DFT results

r2SCAN+rVV10 gives Cs₂IrBr₄Cl₂ [I4/mmm, tetragonal] a site moments (Ir) of 0.54 μB and a site moments (Br) of 0.04 μB.
r2SCAN meta-GGA predicts that YCo₂SiP [I4mm, tetragonal] has a site moments (Co) of 0.72 μB.
r2SCAN meta-GGA gives NiIrB (nickel iridium boride) [Fdd2, orthorhombic] a site moments (Ni) of 0.35 μB and a site moments (Ir) of 0.03 μB.
r2SCAN meta-GGA predicts that Am₂O₂Cl [P3̄m1, trigonal] has a site moments (Am) of 5.72 μB and a site moments (O) of -0.06 μB.
r2SCAN+U gives NaAc₂MnO₆ (sodium actinium manganese oxide) [P2₁/c, monoclinic] a site moments (Mn) of 2.54 μB.
r2SCAN meta-GGA gives CrMn₃As₄ (chromium manganese arsenide) [P2/m, monoclinic] a site moments (Cr) of 3.12 μB.
r2SCAN meta-GGA predicts that intermetallic ZrTiFe₄ [F4̄3m, cubic] has a site moments (Zr) of -0.62 μB, a site moments (Ti) of -1.23 μB and a site moments (Fe) of 2.51 μB.
r2SCAN+U predicts that Ba₂FeF₆ (barium iron fluoride) [Cmce, orthorhombic] has a site moments (Fe) of 3.44 μB. When Ba2FeF6 (I4/mmm) is measured, the ordered moment is 3.46 μB (for Fe, 4.2 K).
r2SCAN+U predicts that KMn(SO₄)₂ [P1̄, triclinic] has a site moments (Mn) of 3.38 μB.
r2SCAN meta-GGA predicts that MnPd14Cu [P4/mmm] has a site moments (Mn) of 4.17 μB and a site moments (Cu) of 0.04 μB.
r2SCAN meta-GGA predicts that Pu6VO12 [R-3] has a site moments (V) of 1.55 μB.
r2SCAN meta-GGA predicts that intermetallic FePd₈Zn₂ [Immm, orthorhombic] has a site moments (Fe) of 3.58 μB.
r2SCAN+U gives Ba₂CuAlF₉ (barium copper aluminum fluoride) [P2₁, monoclinic] a site moments (Cu) of 0.80 μB.
r2SCAN meta-GGA gives Ag₄MnSe₄ (silver manganese selenide) [I4̄2m, tetragonal] a site moments (Mn) of 3.48 μB and a site moments (Se) of -0.10 μB.
r2SCAN+rVV10 gives Cs₄Y₃NpSe₈ (cesium yttrium neptunium selenide) [R3̄m, rhombohedral] a site moments (Np) of 3.73 μB.
r2SCAN+rVV10 gives Cr2ZrTe4 [C2/m] a site moments (Cr) of 3.52 μB and a site moments (Zr) of 0.43 μB.
r2SCAN meta-GGA gives Sr₂NiAgAs₂ (strontium nickel silver arsenide) [P6̄m2, hexagonal] a site moments (Ni) of 0.13 μB.
r2SCAN+U predicts that MnSb₃(PO₄)₆ [P1, triclinic] has a site moments (Mn) of 3.37 μB.
r2SCAN meta-GGA gives intermetallic Sc₂Hf₂Ag [I4/mmm, tetragonal] a site moments (Sc) of 0.22 μB and a site moments (Hf) of 0.16 μB.
r2SCAN+rVV10 gives Rb₂CrTiS₄ (rubidium chromium titanium sulfide) [Fddd, orthorhombic] a site moments (Cr) of 2.98 μB and a site moments (Ti) of 0.35 μB.
r2SCAN meta-GGA predicts that intermetallic Ba₃Sr₂Ca₄ [C2/m, monoclinic] has a site moments (Sr) of 0.08 μB.
r2SCAN meta-GGA predicts that Cs₂Ba₂NpO₆ (cesium barium neptunium oxide) [C2/m, monoclinic] has a site moments (Np) of 1.04 μB.
r2SCAN meta-GGA gives intermetallic Ta₄Mn₅Al [P4/mmm, tetragonal] a site moments (Al) of -0.11 μB.
r2SCAN meta-GGA gives Ac5Am [Cmmm] a site moments (Am) of 7.21 μB.
r2SCAN meta-GGA gives TiFe5 [Cmmm] a site moments (Ti) of -1.04 μB.
r2SCAN+rVV10 gives C₁₈H₂₄CuN₁₂O₁₀V₂ [P1̄, triclinic] a site moments (Cu) of 0.67 μB.
r2SCAN+U gives LaNbVO₆ (lanthanum niobium vanadium oxide) [C2, monoclinic] a site moments (V) of 0.79 μB.
r2SCAN meta-GGA predicts that Yb2Ge2O7 [Fd-3m] has a site moments (Yb) of 0.91 μB.
r2SCAN meta-GGA predicts that TiFeRuRh [F-43m] has a site moments (Fe) of 3.47 μB, a site moments (Ru) of 0.79 μB and a site moments (Rh) of 0.61 μB.
r2SCAN meta-GGA gives AlRhIrO₆ (aluminum rhodium iridium oxide) [P3̄1c, trigonal] a site moments (Rh) of 0.40 μB, a site moments (Ir) of 0.72 μB and a site moments (O) of 0.22 μB.
r2SCAN+rVV10 predicts that Cs₂IrI₂Br₄ [I4/mmm, tetragonal] has a site moments (Ir) of 0.46 μB and a site moments (I) of 0.08 μB.
r2SCAN meta-GGA predicts that intermetallic ScV₂Ru₃ [P4/mmm, tetragonal] has a site moments (V) of 0.40 μB.